Computed values

compound  case  functional  remark  result
the aqueous oxidation of the In-As bond of In(OH)2(H2O)-AsH2 (a cluster model of InAs) by H2O2  no further explicit waters, etchant at 1 mol/L, multistep oxidation  PBE0-D3(BJ)/SMD//B3LYP-D4  this method missed its lab check; in ωB97M-V/SMD it lies below a neighboring minimum, so is no barrier from that side; includes the metal's uptake of water; the metal may hold too few waters  Gibbs energy of the second transition state relative to the separated reactants (2 H transfers, 25 °C) -241.2 kJ/mol
cleavage of the Si–N bond of the silicon nitride cluster model SiF3-N(SiH3)2 by H3PO4 in aqueous solution  2 further explicit waters, etchant at 1 mol/L, associative path  r2SCAN-D4/SMD//B3LYP-D4  this method missed its lab check; in ωB97M-V/SMD it lies below a neighboring minimum, so is no barrier from that side  Gibbs energy of the second transition state relative to the separated reactants (H transfer, 25 °C) 12.7 kJ/mol
V–O bond cleavage in VO(OH)2-OVO(OH)2 (a cluster model of V2O5) by HF together with H3O⁺ in aqueous solution  3 further explicit waters, etchant at 1 mol/L, its parts already together, a path on which the metal first binds the new group  LC-ωPBE-D3(BJ)/SMD//B3LYP-D4  this method missed its lab check; no saddle was found, so a constrained structure stands in for it; a structure keeps a stray imaginary mode; includes the metal's uptake of water; the metal may hold too few waters; forms with a further bridge, which can be much lower, were left out  Gibbs energy of the second transition state relative to the separated reactants (V-O breaks, 25 °C) 31.8 kJ/mol
Si-O bond of Si(OH)3-OC2H5 (model cluster of deposited SiO2) cleaved in water by HF  3 further explicit waters, etchant at 1 mol/L, associative path  ωB97M-V/C-PCM//B3LYP-D4  this method missed its lab check; in ωB97M-V/SMD it lies below a neighboring minimum, so is no barrier from that side  Gibbs energy of the second transition state relative to the separated reactants (2 H transfers, 25 °C) 52.5 kJ/mol
hydrolytic cleavage of the indium–arsenic bond of the InAs model compound In(OH)2(H2O)-AsH2 by H3O⁺ in aqueous acid  6 further explicit waters, etchant at 1 mol/L, hydrolysis  ωB97M-V/C-PCM//B3LYP-D4  this method missed its lab check; the vibrations don't confirm a saddle; includes the metal's uptake of water; the metal may hold too few waters  Gibbs energy of the second transition state relative to the separated reactants (In-As breaks, 25 °C) -3.4 kJ/mol
OH⁻ attack in aqueous solution that breaks the Si–Si bond of SiH-Si at a (111)-type corner of a ten-atom silicon cage passivated with hydrogen  3 further explicit waters, etchant at 1 mol/L, associative path  PBE0-D3(BJ)/SMD//B3LYP-D4  this method missed its lab check; no saddle was found, so a constrained structure stands in for it; in ωB97M-V/SMD it lies below a neighboring minimum, so is no barrier from that side  Gibbs energy of the second transition state relative to the separated reactants (Si-Si breaks, 25 °C) 30.9 kJ/mol
aqueous-phase scission of the aluminum–phosphorus bond in Al(OH)2(H2O)-PH2 (a molecular model for AlP) by the OH⁻ ion  3 further explicit waters, etchant at 1 mol/L, hydrolysis  ωB97M-V/C-PCM//B3LYP-D4  this method missed its lab check; in ωB97M-V/SMD it lies below a neighboring minimum, so is no barrier from that side; includes the metal's uptake of water; the metal may hold too few waters  Gibbs energy of the second transition state relative to the separated reactants (H transfer, 25 °C) -81.1 kJ/mol
aqueous cleavage of the Sn-O bond of Sn(OH)3-OSn(OH)2CH3 (a cluster model of a tin-oxo resist) by H2O2 (keeping its O-O bond)  3 further explicit waters, etchant at 1 mol/L, a path on which the metal first binds the new group  LC-ωPBE-D3(BJ)/SMD//B3LYP-D4  this method missed its lab check; in ωB97M-V/SMD it lies below a neighboring minimum, so is no barrier from that side; includes the metal's uptake of water; the metal may hold too few waters; forms with a further bridge, which can be much lower, were left out  Gibbs energy of the second transition state relative to the separated reactants (H transfer, 25 °C) -42.7 kJ/mol
reaction in which aqueous H2O2 retains its O–O bond while splitting the Hf–N bond of a Hf(OH)3-NHHf(OH)3 cluster mimicking an oxidized hafnium nitride surface  3 further explicit waters, etchant at 1 mol/L, a path on which the metal first binds the new group  r2SCAN-D4/SMD//B3LYP-D4  this method missed its lab check; in ωB97M-V/SMD it lies below a neighboring minimum, so is no barrier from that side; includes the metal's uptake of water; the metal may hold too few waters; forms with a further bridge, which can be much lower, were left out  Gibbs energy of the second transition state relative to the separated reactants (H transfer, 25 °C) -165.5 kJ/mol; Gibbs energy of the third transition state relative to the separated reactants (H transfer, 25 °C) -197.3 kJ/mol
reaction of F⁻ with SiH3-SiH3 in water breaking the Si-Si bond (cluster model of Si)  1 further explicit water, etchant at 1 mol/L, associative path  PBE0-D3(BJ)/SMD//B3LYP-D4  this method missed its lab check; no saddle was found, so a constrained structure stands in for it; in ωB97M-V/SMD it lies below a neighboring minimum, so is no barrier from that side; with so few waters the separated reactants lie too high, so the etchant seems too reactive  Gibbs energy of the second transition state relative to the separated reactants (Si-Si breaks, 25 °C) 49.1 kJ/mol
oxidation by H2O2(aq) combined with F⁻ of the germanium-silicon bond in the GeH3-SiH3 cluster used to model SiGe  3 further explicit waters, etchant at 1 mol/L, its parts already together, multistep oxidation  PBE0-D3(BJ)/SMD//B3LYP-D4  this method missed its lab check; no saddle was found, so a constrained structure stands in for it  Gibbs energy of the second transition state relative to the separated reactants (Ge-Si breaks, 25 °C) 67.9 kJ/mol
cleavage of the Si–Ge bond by aqueous F⁻ in the Si(GeH3)(SiH3)(OH)-GeH3 cluster model of SiGe  3 further explicit waters, etchant at 1 mol/L, associative path  ωB97M-V/C-PCM//B3LYP-D4  this method missed its lab check; no saddle was found, so a constrained structure stands in for it  Gibbs energy of the second transition state relative to the separated reactants (Si-Ge breaks, 25 °C) 33.5 kJ/mol
B-O bond-breaking reaction in wet etching of borosilicate glass (modeled as a B(OH)2-OSi(OH)3 cluster) by aqueous HF  2 further explicit waters, etchant at 1 mol/L, associative path  ωB97M-V/C-PCM//B3LYP-D4  this method missed its lab check; in ωB97M-V/SMD it lies below a neighboring minimum, so is no barrier from that side  Gibbs energy of the second transition state relative to the separated reactants (H transfer, 25 °C) 36.8 kJ/mol
aqueous etch step in which water breaks the Si-H bond of Si(SiH3)2(OH)-H (cluster model for silicon) with the aid of H3PO4  3 further explicit waters, etchant at 1 mol/L, associative path  ωB97M-V/SMD//B3LYP-D4  this method missed its lab check; in ωB97M-V/SMD it lies below a neighboring minimum, so is no barrier from that side  Gibbs energy of the second transition state relative to the separated reactants (H transfer, 25 °C) 103.9 kJ/mol
aqueous-phase oxidation of SiH(OH)2-H at the Si-H bond by the HO2⁻ anion  3 further explicit waters, etchant at 1 mol/L, multistep oxidation  ωB97M-V/SMD//B3LYP-D4  this method missed its lab check; probably too high, as this functional overestimates saddles with a long O-O bond  Gibbs energy of the second transition state relative to the separated reactants (H-O forms, Si-H breaks, O-O breaks and H transfer, 25 °C) 53.8 kJ/mol
hydrolytic cleavage of the silicon–oxygen bond of the SiO2 model compound Si(OSiH3)(OH)2-OH by H2O in an aqueous medium  3 further explicit waters, in pure water, associative path  ωB97M-V/SMD//B3LYP-D4  this method missed its lab check; in ωB97M-V/SMD it lies below a neighboring minimum, so is no barrier from that side  Gibbs energy of the second transition state relative to the separated reactants (2 H transfers, 25 °C) 82.3 kJ/mol; Gibbs energy of the third transition state relative to the separated reactants (2 H transfers, 25 °C) 83.6 kJ/mol
Hf–O bond cleavage in Hf(OH)3-OHf(OH)3 (a cluster model of HfO2) by H3PO4 in aqueous solution  4 further explicit waters, etchant at 1 mol/L, a path on which the metal first binds the new group  PBE0-D3(BJ)/SMD//B3LYP-D4  this method missed its lab check; in ωB97M-V/SMD it lies below a neighboring minimum, so is no barrier from that side; includes the metal's uptake of water; the metal may hold too few waters; forms with a further bridge, which can be much lower, were left out  Gibbs energy of the second transition state relative to the separated reactants (H transfer, 25 °C) -110.7 kJ/mol
Si-Si bond breaking in Si(OH)-Si by HF2⁻/NH4⁺ in water, corner site, ten-atom Si cage with H termination, (111)-face cluster model  3 further explicit waters, etchant at 1 mol/L, its parts already together, associative path  LC-ωPBE-D3(BJ)/SMD//B3LYP-D4  this method missed its lab check; no saddle was found, so a constrained structure stands in for it  Gibbs energy of the second transition state relative to the separated reactants (Si-Si breaks and H transfer, 25 °C) 90.2 kJ/mol
Ga–P bond cleavage in GaCl2(H2O)-PH2 (a cluster model of GaP) by HCl in aqueous solution  3 further explicit waters, etchant at 1 mol/L, its parts already together, a path on which the metal first binds the new group  LC-ωPBE-D3(BJ)/SMD//B3LYP-D4  this method missed its lab check; the vibrations don't confirm a saddle; includes the metal's uptake of water; the metal may hold too few waters  Gibbs energy of the second transition state relative to the separated reactants (Ga-Cl forms, 25 °C) 3.5 kJ/mol
the aqueous cleavage of the Si-N bond of SiF3-N(SiH3)2 (a cluster model of silicon nitride) by water (helped by acetic acid)  3 further explicit waters, etchant at 1 mol/L, associative path  LC-ωPBE-D3(BJ)/SMD//B3LYP-D4  this method missed its lab check; in ωB97M-V/SMD it lies below a neighboring minimum, so is no barrier from that side  Gibbs energy of the second transition state relative to the separated reactants (H transfer, 25 °C) 1.0 kJ/mol
NH3-assisted Si-Ge hydrolysis step in aqueous etching of SiGe (modeled by the SiH(OH)2-GeH3 cluster)  3 further explicit waters, etchant at 1 mol/L, associative path  ωB97M-V/SMD//B3LYP-D4  this method missed its lab check; in ωB97M-V/SMD it lies below a neighboring minimum, so is no barrier from that side  Gibbs energy of the second transition state relative to the separated reactants (Si-Ge breaks, 25 °C) 34.5 kJ/mol
aqueous cleavage of the Si-O bond of Si(OH)F2-OH by HF2⁻ with NH4⁺  3 further explicit waters, etchant at 1 mol/L, its parts already together, associative path  LC-ωPBE-D3(BJ)/SMD//B3LYP-D4  this method missed its lab check; in ωB97M-V/SMD it lies below a neighboring minimum, so is no barrier from that side  Gibbs energy of the second transition state relative to the separated reactants (H transfer, 25 °C) 5.1 kJ/mol
Al–N bond cleavage in AlF2(H2O)-NHAl(OH)2(H2O) (a cluster model of AlN) by H3PO4 in aqueous solution  3 further explicit waters, etchant at 1 mol/L, a path on which the metal first binds the new group  ωB97M-V/SMD//B3LYP-D4  this method missed its lab check; no saddle was found, so a constrained structure stands in for it; includes the metal's uptake of water; the metal may hold too few waters; forms with a further bridge, which can be much lower, were left out  Gibbs energy of the second transition state relative to the separated reactants (Al-N breaks, 25 °C) 3.0 kJ/mol
HF2⁻-induced Si-Si cleavage in water of the SiH2-SiH2 linkage in the cyclic a-Si model cluster SiH2(SiH2)5  3 further explicit waters, etchant at 1 mol/L, associative path  ωB97M-V/C-PCM//B3LYP-D4  this method missed its lab check; no saddle was found, so a constrained structure stands in for it  Gibbs energy of the second transition state relative to the separated reactants (Si-Si breaks, 25 °C) 89.8 kJ/mol